Computed values

CrMn₄Al₃ (space group P4/mmm) by r²SCAN → avg. Bader vol. (Cr) 12.6 Å^3, avg. Bader vol. (Mn) 15.3 Å^3, avg. Bader vol. (Al) 12.1 Å^3
Nb₃MoMn₈ (space group P1) by r²SCAN → avg. Bader vol. (Nb) 15.9 Å^3, avg. Bader vol. (Mo) 17.9 Å^3, avg. Bader vol. (Mn) 13.4 Å^3
C₅H₁₀F₂N₂ (space group C2/c) by r2SCAN+rVV10 → avg. Bader vol. (C) 7.2 Å^3, avg. Bader vol. (H) 6.5 Å^3, avg. Bader vol. (N) 11.2 Å^3, avg. Bader vol. (F) 14.3 Å^3
FeNi₁₅Ge₄ (space group P4/mmm) by r²SCAN → avg. Bader vol. (Fe) 10.0 Å^3, avg. Bader vol. (Ni) 10.7 Å^3, avg. Bader vol. (Ge) 12.4 Å^3
Ca₈Pd₃Ag₂ (space group Cmmm) by r²SCAN → avg. Bader vol. (Ca) 17.3 Å^3, avg. Bader vol. (Pd) 41.5 Å^3, avg. Bader vol. (Ag) 52.5 Å^3
Ta₂Cu (space group I4/mcm) by r²SCAN → avg. Bader vol. (Ta) 16.6 Å^3, avg. Bader vol. (Cu) 14.3 Å^3
Ta₂Ni₂Pt (space group P4/mbm) by r²SCAN → avg. Bader vol. (Ta) 12.9 Å^3, avg. Bader vol. (Ni) 12.7 Å^3, avg. Bader vol. (Pt) 20.0 Å^3
ZnTiTeO₆ (space group P-31c) by r²SCAN → avg. Bader vol. (Zn) 9.4 Å^3, avg. Bader vol. (Ti) 6.8 Å^3, avg. Bader vol. (Te) 8.4 Å^3, avg. Bader vol. (O) 12.6 Å^3
DyCo(CN)6 (space group P63/mmc) by r²SCAN → avg. Bader vol. (Dy) 15.1 Å^3, avg. Bader vol. (Co) 7.7 Å^3, avg. Bader vol. (C) 10.4 Å^3, avg. Bader vol. (N) 21.6 Å^3
Ni₂FeO₄ (space group Fd-3m) by r2SCAN+U → avg. Bader vol. (Ni) 7.8 Å^3, avg. Bader vol. (Fe) 9.7 Å^3, avg. Bader vol. (O) 11.3 Å^3
KH₂Cl₃ (space group C2/c) by r²SCAN → avg. Bader vol. (K) 22.5 Å^3, avg. Bader vol. (H) 3.0 Å^3, avg. Bader vol. (Cl) 35.1 Å^3
VRh₆Ir (space group P4/mmm) by r²SCAN → avg. Bader vol. (V) 9.2 Å^3, avg. Bader vol. (Rh) 14.1 Å^3, avg. Bader vol. (Ir) 15.3 Å^3
KCr5O8 (space group C2/m) by r2SCAN+U → avg. Bader vol. (K) 17.9 Å^3, avg. Bader vol. (Cr) 7.8 Å^3, avg. Bader vol. (O) 12.3 Å^3
Ni₂IrPd (space group P4/mmm) by r²SCAN → avg. Bader vol. (Ni) 10.1 Å^3, avg. Bader vol. (Ir) 15.5 Å^3, avg. Bader vol. (Pd) 15.0 Å^3
CrRhPt₂ (space group I4/mmm) by r²SCAN → avg. Bader vol. (Cr) 9.5 Å^3, avg. Bader vol. (Rh) 14.5 Å^3, avg. Bader vol. (Pt) 16.8 Å^3
Dy₆CrSi₂S₁₄ (space group P1) by r²SCAN → avg. Bader vol. (Dy) 15.6 Å^3, avg. Bader vol. (Cr) 10.8 Å^3, avg. Bader vol. (Si) 5.3 Å^3, avg. Bader vol. (S) 25.6 Å^3
ScInSnF₆ (space group P3m1) by r2SCAN+rVV10 → avg. Bader vol. (Sc) 8.3 Å^3, avg. Bader vol. (In) 26.6 Å^3, avg. Bader vol. (Sn) 23.0 Å^3, avg. Bader vol. (F) 15.2 Å^3
iron(III) metaphosphate (FeP₃O₉) (space group P-1) by r2SCAN+U → avg. Bader vol. (Fe) 7.6 Å^3, avg. Bader vol. (P) 2.9 Å^3, avg. Bader vol. (O) 15.5 Å^3
Na₂PrSmSe₄ (space group P2/m) by r2SCAN+rVV10 → avg. Bader vol. (Na) 9.7 Å^3, avg. Bader vol. (Pr) 20.4 Å^3, avg. Bader vol. (Sm) 18.6 Å^3, avg. Bader vol. (Se) 38.9 Å^3
AgSc2InTe4 (space group Cmcm) by r2SCAN+rVV10 → avg. Bader vol. (Ag) 20.7 Å^3, avg. Bader vol. (Sc) 12.4 Å^3, avg. Bader vol. (In) 26.8 Å^3, avg. Bader vol. (Te) 38.6 Å^3
Pd₆AlTe (space group P4/mmm) by r²SCAN → avg. Bader vol. (Pd) 16.4 Å^3, avg. Bader vol. (Al) 7.5 Å^3, avg. Bader vol. (Te) 18.9 Å^3
Ti₃Cu₃Ga₂ (space group Pmmm) by r²SCAN → avg. Bader vol. (Ti) 11.2 Å^3, avg. Bader vol. (Cu) 15.1 Å^3, avg. Bader vol. (Ga) 17.6 Å^3
eulytine (bismuth orthosilicate) by r²SCAN → avg. Bader vol. (Bi) 19.5 Å^3, avg. Bader vol. (Si) 2.8 Å^3, avg. Bader vol. (O) 15.6 Å^3
Mg₂Pd₂Pt₄P (space group I4/mmm) by r²SCAN → avg. Bader vol. (Mg) 5.9 Å^3, avg. Bader vol. (Pd) 18.4 Å^3, avg. Bader vol. (Pt) 21.7 Å^3, avg. Bader vol. (P) 9.4 Å^3